Calculated properties

4H-SiC, C-site O neighboring Si-site Ga, 4H polytype, charge +1, on the Si site with 4 C at 1.89 to 1.90 Å and the C site with 4 Si at 1.88 to 1.90 Å, atom: O with 3 Si at 1.91 Å and 1 Ga at 2.30 Å, part of the defect; r2SCAN ΔSCF (remark: such values missed their lab check); O 1s XPS chemical shift vs. O on the C site (q = +2): -0.55 eV; O 1s BE shift due to initial-state effects, relative to the O-on-C defect at q = +2: -0.76 eV; final-state component of the O 1s CLS (vs. O_C with q = +2): 0.21 eV
F2/β-Si3N4(0001) adsorption system, bare surface, coverage 0.67 per nm², reacted: split into 2 × F (on Si), 1 F-F bond opened; RPBE-D3//r2SCAN+rVV10 (remark: not checked against measurements; the surface is metastable, as it has a lower form); adsorption energy of the reacted state relative to the gas-phase molecule (negative if exothermic): -8.10 eV
wurtzite GaN (space group P63mc), Ca on Ga's site next to Mn on Ga's site, charge +1, spin 1, about Cs symmetry, nucleus: N with 1 Mn at 1.82 Å and 3 Ga at 2.02 to 2.03 Å, 1.82 Å from the atom with the most spin, mean of 2 alike; r2SCAN on HSE06 geometries; ¹⁴N quadrupole coupling constant e²qQ/h: 0.94 MHz; net unpaired spin inside the atomic Voronoi polyhedron: -0.010 electrons
excess Ir atom in non-crystalline TiO2, averaged over the lowest-energy site in each cell; DFT (r2SCAN) (remark: not checked against measurements; a learned potential made the glass); (+3/+1) charge transition level above the VBM: 2.13 eV
adsorbate-free Pt(111) surface, ordered monolayer of the phosphonic acid C18H39O3P (R-PO(OH)2 → RPO3* + H2, R = octadecyl); rev-vdW-DF2 (remark: this kind of calculation missed its lab check); energetically most favorable coverage on a per-molecule basis (out of 3.75, 4.28 and 5): 4.28 molecules/nm²
(101) surface of α-cristobalite SiO2 with 4.9 Q³ silanols/nm², band of the rock of CH3 bonded to N (mixed with the antisymmetric deformation of CH3 bonded to N; the highest in wavenumber of 3 such; 3 modes per cell) at the reacting site after the step La-O-H* + Hf(NMe2)4 → La-O-Hf(NMe2)3* + HNMe2 (earlier: LaCp3 binds at O-H and loses Cp as CpH, then H2O replaces the grafted group's Cp with OH, releasing CpH (twice)), 1.6 nm² supercell; r2SCAN+rVV10 (remark: other bonds also changed, which the equation doesn't show; the product may have lower forms); portion of the band attributable to the stated motion: 68 %
bare RuAl(110), ordered monolayer of the phosphonic acid C7H9O3P (R-PO(OH)2 → RPO3H* + ½ H2, R = benzyl), 3.99 molecules per nm², 2 per cell; optB88-vdW on rev-vdW-DF2 geometries (remark: not checked against measurements; r2SCAN+rVV10's magnetism here may be an artefact; noisy by about 0.05 eV); bare-substrate work function: 4.92 eV
beta-Ga2O3, interstitial H neighboring the Ga vacancy, Ga site type: 4 × O at mean 1.84 Å, spin polarization 2 μB at q = +2 and 1 μB at q = +1; DD-r2SCAN (remark: the same atoms are lower as another defect; the carrier changes its orbital on the way; one vibration describes it poorly; such barriers missed their lab check, and real ones can be far lower); nonradiative electron capture barrier in the Marcus approximation, charge state +2 before capture: 0.28 eV
the reaction Hf(NH2)I4* → Hf(NH2)I3* + I* on Hf/N-terminated HfN(100); harmonic transition-state theory on RPBE//rev-vdW-DF2; log10 of the forward rate constant in s⁻¹ at 200 °C: 9.6; log10 of the forward rate constant in s⁻¹ at 300 °C: 10.1; log10 of the forward rate constant in s⁻¹ at 400 °C: 10.5; log₁₀(k_−1/s⁻¹), reverse step, per site with θ = 1 for each reacting adsorbate, T = 300 °C: 2.3
gaseous AsH(CF3), name: hydrido(trifluoromethyl)arsenic; G0W0@ωB97X-D3(BJ)//ωB97X-D3(BJ) (remark: not checked against measurements); binding energy of occupied level 1 counted down from the HOMO, degenerate levels counted once: 9.9 eV; binding energy of occupied level 2 counted down from the HOMO, degenerate levels counted once: 11.3 eV; binding energy of occupied level 3 counted down from the HOMO, degenerate levels counted once: 11.7 eV; binding energy of occupied level 4 counted down from the HOMO, degenerate levels counted once: 13.0 eV; binding energy of occupied level 5 counted down from the HOMO, degenerate levels counted once: 15.3 eV; binding energy of occupied level 6 counted down from the HOMO, degenerate levels counted once: 15.9 eV
O2 as a molecular interstitial in an amorphous oxide with cation composition Ga:Zn = 1:2, void-adjacent site, where it sits as a triplet O2 molecule at charge 0, O–Zn bonds of 2.46 and 2.36 Å; hybrid DFT (HSE06) (remark: a learned potential made the glass; not checked against measurements, and a related check on crystals missed; one site in one model); effective electron–electron correlation energy U: 0.55 eV
hydroxylated MgO(111), with 13.1 bridging OH per nm², C atom (bonded to 3 H and N; C-N 1.44 Å; one of 2 alike) of intact adsorbed Hf(NMe2)4, coverage 1.09 per nm²; r2SCAN ΔSCF on r2SCAN+rVV10 geometries (remark: not checked against measurements); C 1s CLS referenced to C bonded to 3 H and N in free Hf(NMe2)4, average of 8 like atoms: -2.40 eV; initial-state C 1s binding energy shift vs. C bonded to 3 H and N in gas-phase Hf(NMe2)4, mean of 8 such atoms: -1.65 eV; C 1s core-level shift, final-state (screening) term, referenced to the average over 8 C bound to 3 H and N in gaseous TDMAH: -0.75 eV
one boron atom introduced into the amorphous Ti37Al27C36 structure, average over simulation cells, zero-point energy not included; DFT (r2SCAN) (remark: not checked against measurements; a most stable site has a host atom moved to another place, and a lower one may have been missed; for H in metallic glasses such barriers are mostly above the measured ones; a learned potential made the glass); Ea for diffusion: 2.44 eV
MoO2Cl2 adsorbed on Mo(110) with a precoverage of 10.7 CO nm⁻², 1.12 nm² surface supercell; rev-vdW-DF2 (remark: this method missed its lab check on clean surfaces; it may split as it lands); adsorption energy (negative values indicate binding): -1.37 eV; E_ads − E_ads(clean surface), positive if weaker: 3.62 eV
o-HfO2 (space group Pca2_1), O-site N neighboring O-site F, charge -1, spin 1/2, on the O site with 3 Hf at a mean 2.10 Å and the O site with 4 Hf at a mean 2.18 Å, about C1 symmetry, nucleus: O with 3 Hf at 2.03 to 2.15 Å, 2.15 Å from the atom with the most spin; hybrid DFT (HSE06) (remark: this charge is never the stable one; the electron may be partly the host's own); Np↑ − Np↓ in the atom's PAW sphere: 0.021 electrons
reaction 7 Al(CH3CH(CH2)CH3)3(g) + 2 Ni(CH2CHCH2)2(g) → Ni2Al3(s) + 4 Al(CH3CH(CH2)CH3)2(CH2CHCH2)(g) + 13 CH3C(CH2)CH3(g) + 13/2 H2(g); r2SCAN+rVV10//rev-vdW-DF2 (remark: this method missed its lab check, putting depositions too far uphill); ΔE_rxn (electronic): 5.23 eV; reaction free energy ΔG(T = 200 °C, pi = 1 bar for each gas): -6.71 eV; reaction free energy ΔG(T = 300 °C, pi = 1 bar for each gas): -8.84 eV; reaction free energy ΔG(T = 400 °C, pi = 1 bar for each gas): -10.97 eV
amorphous In-Ga-Zn-O (In:Ga:Zn = 5:1:3), O atom (bonded to 1 In, 1 Ga and 2 Zn; 1.98 Å from the defect) at an O vacancy (charge +2; the missing O was bonded to 2 In and 2 Zn; nearest metals Zn at 1.8 Å, Zn at 2.0 Å, In at 2.4 Å, In at 2.4 Å and Ga at 3.1 Å); DFT (r2SCAN) (remark: not checked against measurements; a learned potential made the glass; includes a lasting rearrangement of the glass; without the cell's charged background, about 0.2 eV higher per unit of positive charge; with the core hole its sign may differ); O 1s binding energy shift in the initial-state approximation, relative to the O mean in the pristine film: 0.15 eV; initial-state oxygen 1s core-electron binding energy minus that of the same atom without the defect: -0.47 eV
Hf0.5Zr0.5O2:La (Pca2₁, 12.5% cation-site substitution, 3.12% of O sites vacant for charge balance), (111)-oriented film at 0% biaxial strain, single Hf14Zr14La4O62 special quasirandom structure, lowest unconstrained polarization-switching path found for 32 formula units; HSE06 on r2SCAN+rVV10 geometries (remark: not checked against measurements; the saddle is unconfirmed; may be too low); switching barrier Eb: 64.5 meV per formula unit
gaseous Zr(GeH3)(NMe2)3⁺, doublet, cation of: tris(dimethylamido)(germyl)zirconium; ωB97X-D3(BJ); zirconium–germanium distance: 2.758 Å; Zr–N interatomic distance (central atom to ligand): 2.005 Å; minimum Ge-Zr-N angle: 79 °; maximum Ge-Zr-N angle: 80 °; N–Zr–N angle: 117 °
an N vacancy near the interface of amorphous Al2O3 on amorphous Si3N4, 4.1 Å into the amorphous Si3N4 from interface 2, at a site bonded to 2 Si; hybrid DFT (HSE06) (remark: one site in one model; this method missed its lab check); isotropic 29Si hyperfine splitting constant of the atom bearing the most spin density, in the 0 charge state: -518.3 MHz
a-InZnO (In:Zn = 1:2), O atom (neighbours Zn at 1.94 Å (which has 4 O), Zn at 1.98 Å (4 O), Zn at 2.02 Å (4 O), In at 2.13 Å (4 O); 2.59 Å from the defect) at an O vacancy holding two H (charge 0; as two H on metals; the missing O was bonded to 1 In and 3 Zn; nearest metals Zn at 1.8 Å, In at 1.8 Å, Zn at 2.2 Å, Zn at 2.7 Å and In at 3.2 Å); LAK on r2SCAN geometries (remark: such values missed their lab check; a learned potential made the glass); electric quadrupole coupling constant C_Q of the O-17 nucleus: -3.14 MHz; η (EFG): 0.41
R-type GaSe bilayer shifted halfway from AbbA BccB to AbbA CaaC stacking, biaxially strained by -2%, stacking written from the bottom layer up, anion sites capitalized; r2SCAN+rVV10 (remark: not checked against measurements); relative energy with respect to AbbA BccB stacking: 12.21 meV per unit cell; d_int (distance between the layers' facing atomic planes): 3.446 Å
a-Si2N2O with 1.7 NH2/nm², 3.4 OH/nm² and 3.4 NH/nm², C atom (bonded to H and 2 C) of intact adsorbed hexafluoroacetylacetone (enol), θ = 0.85 nm⁻²; r2SCAN on r2SCAN+rVV10 geometries (remark: one small patch, and a learned potential made the glass; the surface is metastable, as it has a lower form; at best metastable, as a reacted form is lower); ground-state QTAIM charge of C: 0.12 e; net Bader charge of the core-ionized carbon atom, core-hole charge included: -1.23 e; change in adsorbate Bader electron population from the ground state to the core-hole state (overestimates electron transfer): 0.19
the transition state of the gas-phase ligand exchange Ti(N(CH3)2)4 + SiH2I2 → Ti(N(CH3)2)3I + SiH2IN(CH3)2, singlet path; ωB97X-D3(BJ); d(Ti–N) of the breaking bond: 2.20 Å; order of the breaking titanium-nitrogen bond from Mayer analysis: 0.43; d(Si–I) of the breaking bond: 2.67 Å; order of the breaking silicon-iodine bond from Mayer analysis: 0.68; length of the developing titanium–iodine bond: 2.86 Å; Mayer bond order of the incipient Ti···I bond: 0.56
O-vacancy defect with NH added, near the a-HfO2/a-In2O3 heterointerface, depth in a-HfO2 = 2.0 Å, relative to interface 1; TASK (remark: one site in one model; a metastable level in HSE06; the passivant doesn't stay bonded at the defect; the defect moves or rebonds away from this site; a nearby site is lower; a lower state of another sort isn't counted; includes a wider rearrangement of the stack; the same calculation in HSE06 missed its lab check); +6/+5 CTL referenced to the VBM of amorphous In2O3: 0.08 eV
OsSi (space group Pm-3m), freestanding [100]-oriented nanowire, 0.94 nm in diameter,, 16 atoms/cell, cell formula Os8Si8, 300 K, I ∥ wire axis; RPBE on rescaled r2SCAN geometries (remark: not checked against measurements; functionals differ widely on its moments; its moments gain little, and may vanish with more k-points); ballistic conductance for a Fermi level shift of -0.2 eV: 8.51 G₀; ballistic conductance for a Fermi level shift of -0.1 eV: 8.60 G₀; ballistic conductance for a Fermi level shift of +0.1 eV: 8.90 G₀; ballistic conductance for a Fermi level shift of +0.2 eV: 9.65 G₀
thermal atomic layer deposition of ruthenium on Ru(10-11) from ruthenium acetylacetonate (Ru(acac)3) and N2H4, doses: 10 Pa for 2 s then 100 Pa for 10 s, with 5 s purges, acac: acetylacetonate; a mean-field microkinetic model on optB88-vdW//rev-vdW-DF2 (worse than guessing on published processes) (remark: this model missed its lab check; the precursor already loosens a ligand as it lands; the model has no sink for the precursor's carbon, so any that stays limits growth; self-limited growth, with solid C favoured); net Ru gain per ALD cycle at a substrate temperature of 300 °C: 0.60 atoms/nm²
HfZrO4 (space group Pc), C on O's site next to Sr on Hf's site, polar orthorhombic phase, Hf and Zr in alternate (001) planes, charge +1, spin 1/2, on the O site with 2 Hf and 2 Zr at a mean 2.19 Å, about C1 symmetry, nucleus: Zr with 7 O at 2.01 to 2.31 Å, 3.26 Å from the atom with the most spin; hybrid DFT (HSE06) (remark: this charge is never the stable one); quadrupolar coupling constant of ⁹¹Zr: -42.1 MHz; quadrupole asymmetry parameter: 0.23; net unpaired spin inside the atomic Voronoi polyhedron: 0.012 electrons; l = 0 projected spin population in the atom's PAW sphere: 0.003 electrons; Np↑ − Np↓ in the atom's PAW sphere: 0.001 electrons; atomic d spin population ρd (PAW sphere): 0.007 electrons
step SiF* + H* → HF* + Si* on the (100) facet of Ir; harmonic transition-state theory on rev-vdW-DF2 (remark: this method missed its lab check on barriers); log₁₀(k1/s⁻¹), forward step, per site with θ = 1 for each adsorbed reactant, T = 200 °C: -10.8; log₁₀(k1/s⁻¹), forward step, per site with θ = 1 for each adsorbed reactant, T = 300 °C: -6.6; log₁₀(k1/s⁻¹), forward step, per site with θ = 1 for each adsorbed reactant, T = 400 °C: -3.7; log₁₀(k_−1/s⁻¹), reverse step, per site with θ = 1 for each reacting adsorbate, T = 300 °C: 10.0
the aqueous cleavage of the Si-B bond of SiH2(OH)-BH3⁻ (a cluster model of boron-doped silicon) by F⁻ with NH4⁺, 3 further explicit waters, etchant at 1 mol/L, its parts already together, direct path with no adduct; PBE0-D3(BJ)/SMD//B3LYP-D4 (remark: this method missed its lab check; the change with temperature is unreliable); log10 of the pseudo-first-order Eyring rate constant per bond in s⁻¹ at 80 °C and 1 mol/L preassociated etchant: -5.9
C at the Si site with added H near the SiO2/Si(001) interface, interface structure 3, 3.6 Å from interface 1 on the Si side; HISS (remark: one site in one model; not checked against measurements); H binding energy at fixed charge state q = 0 (free-atom reference, positive = bound): 2.32 eV; H detachment energy to a free atom (electron chemical potential at the Si valence band top, positive if bound): 2.38 eV; energy gained on binding a free hydrogen atom when the Fermi level lies at silicon mid-gap: 2.32 eV; binding energy relative to an isolated H atom with the Fermi level at the Si conduction band minimum (positive = bound): 2.55 eV
cluster of 6 Sn atoms on Si(111) with each top Si atom bonded to one CH3, non-reacted adsorption configuration; r2SCAN+rVV10 (remark: this method missed its lab check); ΔE(upright or heaped − flat-lying): -1.44 eV